Calculated properties

With r2SCAN+rVV10, we obtain for Mo on Si's site near the interface of amorphous SiO2 on monolayer MoS2 (4.2 Å into the amorphous SiO2 from interface 2, at a site bonded to 4 O, Fermi level at the VBM of monolayer MoS2, against bcc Mo and Si) (remark: one site in one model; not checked against measurements) a formation energy, charge state +1 of 4.28 eV and a formation energy, charge state 0 of 4.78 eV.
With DD-PBE0 on HSE06 geometries, we obtain for Hf on Si's site next to Si on N's site in β-Si3N4 in P63/m (charge 0, spin 1/2, on the N site with 3 Si at a mean 1.74 Å, about C1 symmetry, nucleus: Si with 1 N at 2.03 Å and 2 Si at 2.34 to 2.35 Å, part of the defect and with the most spin) (remark: the isotropic part lacks core polarization) a ²⁹Si isotropic hyperfine coupling constant of -93.1 MHz and a ²⁹Si dipolar hyperfine coupling T (A∥ = a_iso + 2T) of -58.0 MHz.
With PBEsol ΔSCF on r2SCAN geometries, we obtain for Hf on Al's site next to Si on Al's site in alpha-Al2O3 in R-3c (charge -2, atom: Hf with 6 O at 1.98 to 2.24 Å, part of the defect) (remark: such values missed their lab check, which had only other elements; the frozen core may make Hf's shifts 10 to 20% too large; less sure, as charge may have moved towards the hole) a Hf 4f BE shift referenced to the hafnium-on-aluminum defect with charge +1 of -2.83 eV.
With DFT-PBEsol, we obtain for the band of the umbrella of CH3 bonded to Si (3 modes per cell) at the reacting site after the step O-H* + SiMe3(NMe2) → O-SiMe3* + HNMe2 on hydroxylated α-cristobalite SiO₂(101) (single silanols, 4.9 OH/nm²) (cell covering 1.6 square nanometres) (remark: such values missed their lab check in r2SCAN+rVV10; the product may have lower forms) an intensity-weighted band centre (harmonic) of 1207 cm-1.
Calculations on the Ta_Hf defect in ordered Hf₀.₅Zr₀.₅O₂ in Pc (polar orthorhombic phase, Hf and Zr in alternate (001) planes, charge -2, spin 1/2, about C1 symmetry, nucleus: Hf with 7 O at 2.06 to 2.44 Å, 3.13 Å from the atom with the most spin) with PBEsol on HSE06 geometries (remark: this charge is never the stable one) yield a N↑ − N↓ in the atom's Voronoi cell of 0.095 electrons.
With r2SCAN on HSE06 geometries, we obtain for the Be_C defect in 4H-SiC (4H polytype, charge +1, spin 3/2, on the quasi-cubic site of C, about C3v symmetry, nucleus: Si with 4 C at 1.87 to 1.89 Å, 4.79 Å from the atom with the most spin, mean of 6 alike) (remark: this charge is never the stable one) a N↑ − N↓ in the atom's Voronoi cell of 0.013 electrons.
Calculations on a surface Ge atom (bonded to 3 Ge, and to N of the adsorbate; 0.4 Å below the adsorbate-free surface's top heavy atom) beside the adsorbed product of the step SiH(NMe2)3 → SiH(NMe2)2* + NMe2* on clean Ge(100)-p(2×2) surface with asymmetric dimers (coverage = 0.78/nm2) with HSE06 ΔSCF on r2SCAN+rVV10 geometries (remark: its lab check passed, but had no case like this; a 3p hole stands in for the 3d one; the product may have lower forms) yield a Ge 3d5/2 binding energy (referenced to the vacuum level of the adsorbate-free surface, calibrated to one measured line) of 33.81 eV and a Ge 3d5/2 relative binding energy (substrate line set to zero) of -0.01 eV.
Calculations on the MoO₂Cl₂ + SiI₃ → MoO₂Cl + SiClI₃ reaction with all species adsorbed on Si-terminated Mo₅Si₃(110) with RPBE//rev-vdW-DF2 (remark: this method puts whole depositions too far uphill) yield a ΔE_r (each adsorbed species calculated separately) of -0.74 eV.
Calculations on cubic ZrN in Fm-3m (constant hydrostatic P = 4 GPa, tension ∥ [111], other σ_ij relaxed, σ and ε referenced to the state under P alone) with RPBE yield a true stress at 1% tensile strain of 3.07 GPa, a true stress at 2.5% tensile strain of 7.67 GPa, a true stress at 5% tensile strain of 15.2 GPa, a true stress at 7.5% tensile strain of 22.8 GPa, a true stress at 10% tensile strain of 30.3 GPa and a true stress at 12.5% tensile strain of 37.6 GPa.
With LAK on r2SCAN geometries, we obtain for an In atom (neighbours O at 2.08, 2.10, 2.18 and 2.20 Å; H at 1.76 Å; nearest metal Ga at 2.98 Å; 1.76 Å from the defect) at interstitial H (charge -1; as H on metal; nearest metals In at 1.8 Å, Ga at 2.5 Å, Ga at 2.7 Å, Ga at 2.9 Å and Ga at 3.0 Å) in In-Ga-O in the amorphous phase (In:Ga at. ratio 1:5) (remark: such values missed their lab check, which had only other elements; a learned potential made the glass; usually not the lowest form at this charge; the sign means little, as η is near 1) a ¹¹⁵In quadrupolar coupling constant C_Q of 404 MHz and a quadrupolar asymmetry of 0.97.
Calculations on the reaction Al(CH₃)₂Cl* → Al(CH₃)₂* + Cl* on Al-terminated Al₃Ta(110) precovered with 3.6 N(CH₃)₂ per nm² (1.4 nm² of surface per periodic cell) with RPBE//rev-vdW-DF2 (remark: the layer rearranges into a higher form than its reference, and a lower one may exist) yield an apparent activation barrier, referenced to the gas-phase reactant of 1.56 eV.
With optB86b-vdW on r2SCAN geometries, we obtain for Nbᵢ diffusion in hexagonal Ti₅Si₃ in P6₃/mcm (remark: not checked against measurements) an activation energy for migration in the [001] direction of 0.78 eV, a migration barrier in all three dimensions of 3.26 eV, a solution energy at the highest saddle point, relative to bulk Nb of 3.46 eV, an E_int − E_min, with E_int for the true interstitial and E_min for the lowest-energy form, on a host site of 0.20 eV and an interstitial migration energy E_m along a path that never takes a substitutional site of 0.58 eV.
With hybrid DFT (HSE06), we obtain for the (Y_Hf + Hᵢ) complex in monoclinic HfO₂ (lowest formation energy configuration for each q) (remark: not checked against measurements) a (0/+) charge transition level above the VBM of 0.29 eV, a ∂(ε(+1/0) − E_VBM)/∂P of -2 meV/GPa and a pressure coefficient of E_C − ε(+1/0) of 3 meV/GPa.
Calculations on the reaction CuCl* → Cu* + Cl* on Al-terminated θ-CuAl2(001) precovered with 6.2 C2H5 per nm² (1.46 nm² cell) with rev-vdW-DF2 (remark: this method puts whole depositions too far uphill; the surface itself rearranges; the layer rearranges into a lower form than its reference; an adsorbed atom has sunk below the surface; the layer has a lower arrangement that the search missed) yield a ΔE_r (each adsorbed species calculated separately) of -0.65 eV.
With G0W0@ωB97X-D3(BJ)//ωB97X-D3(BJ), we obtain for gaseous Rh(CO)2(NO) (name: dicarbonyl(nitrosyl)rhodium) (remark: not checked against measurements) an E_B of occupied level 1 (numbered from the HOMO, degenerate levels grouped) of 8.6 eV, an E_B of occupied level 2 (numbered from the HOMO, degenerate levels grouped) of 9.0 eV, an E_B of occupied level 3 (numbered from the HOMO, degenerate levels grouped) of 9.3 eV, an E_B of occupied level 4 (numbered from the HOMO, degenerate levels grouped) of 10.0 eV, an E_B of occupied level 5 (numbered from the HOMO, degenerate levels grouped) of 15.7 eV and an E_B of occupied level 6 (numbered from the HOMO, degenerate levels grouped) of 16.3 eV.
Calculations on a shorted capacitor of polar (Pca21) Hf0.5Zr0.5O2 (001) between O-ended IrO2(100) electrodes (8 cation planes thick, ordered alloy, rutile IrO2 strained to fit the film, abrupt single-domain model, polarization counted from cubic fluorite, with 1/2 O removed for each outermost cation at its top interface, polarized toward the top interface) with PBEsol with a finer k-mesh on r2SCAN+rVV10 geometries (remark: not checked against measurements; an electrode reconstructed; the film became distorted at an interface; the reference film became distorted at an interface; includes any change in the interface's reconstruction) yield a relative formation energy ΔE_f (stoichiometric interface as zero, O₂ reservoir at 0 K, uncorrected) of 2.92 eV per O removed.
Calculations on Ge-O bond breaking by F⁻(aq) in SiGe modeled as a GeH₂(SiH₃)-OH cluster (1 M etchant, 3 more waters treated explicitly, associative channel) with DLPNO-CCSD(T)/CBS//B3LYP-D4 plus ωB97M-V/SMD solvation (remark: this method missed its lab check; rough, as its top isn't a saddle) yield a log10 k (Eyring, per bond, k in s⁻¹, 25 °C, 1 M etchant) of -3.5.
With hybrid DFT (HSE06), we obtain for interstitial H in amorphous In-Al-Zn oxide (In:Al:Zn = 3:1:2) (mean over 6 sites with 2 In + 1 Zn around the hydroxyl's O, Fermi level at the conduction band minimum, against ½H2) (remark: a learned potential made the glass; not checked against measurements) a formation energy of the defect in the +1 charge state of -0.71 eV.
With r2SCAN with semicore states, we obtain for a Ga atom (bonded to 5 O at 1.89 to 2.00 Å) in amorphous Ga₂O₃ (defect-free, melt-quenched sample 8) (remark: such values missed their lab check; a learned potential made the glass) a ⁷¹Ga NMR quadrupolar coupling parameter C_Q of -17.5 MHz.
With r2SCAN+rVV10 on rev-vdW-DF2 geometries, we obtain for an ordered monolayer of the carboxylic acid C9H18O2 (R-COOH → RCOO* + H*, R = octyl, H* on a surface anion) on bare tetragonal SrTiO3(001), SrO-ended (remark: this kind of calculation missed its lab check) a coverage Γ with the lowest energy per adsorbed molecule (3.3 or 4.95) of 3.30 molecules/nm².
Calculations on *HCOOH → *CHOH + *O on C₂H₅*-precovered Ru(10-15), 5.9 C₂H₅* nm⁻² (1.35 nm² of surface per periodic cell) with harmonic transition-state theory on rev-vdW-DF2 (remark: this method missed its lab check on clean surfaces' barriers; the layer rearranges into a higher form than its reference, and a lower one may exist; the layer rearranges into a lower form than its reference; the layer has a lower arrangement that the search missed; the search may have missed a lower arrangement of the layer) yield a log10 k_b (s⁻¹ per site, unit coverages) at 300 °C of -1.1.
With PBEsol on r2SCAN geometries, we obtain for Pt at an Ru site in a-Ru₅₀Ta₅₀ (mean across local environments, one per site) (remark: the same calculation in r2SCAN missed its lab check; a learned potential made the glass; only 2 sites gave a value; sites were chosen for an easy hop of the host's atom) a vacancy-hop activation energy relative to Ru self-diffusion (migration barrier difference minus binding energy) of -0.05 eV.
With DFT (r2SCAN), we obtain for one extra Ta atom in 7% F fluorosilicate glass (SiOF) (lowest-energy site per supercell, averaged over supercells) (remark: not checked against measurements; the glass is a bond-switching model) a (2+/3+) charge transition level above the VBM of 1.36 eV, a (+/2+) charge transition level above the VBM of 1.78 eV and a (0/+) charge transition level above the VBM of 3.15 eV.
With HSE06+D3(BJ) + transition-state theory with a kT/h prefactor, we obtain for a terminal O atom attached to only one Hf near the a-HfO₂/monolayer WSe₂ heterointerface (1.2 Å into the amorphous HfO2 from interface 1, total charge 0, reaction: O-H → bare O + H on a nearby anion) (remark: one path at one site in one model; not checked against measurements) a log10 of the ZPE-corrected forward rate constant in s⁻¹ at 125 °C of -8.6 and a log10 of the ZPE-corrected forward rate constant in s⁻¹ at 400 °C of 0.4.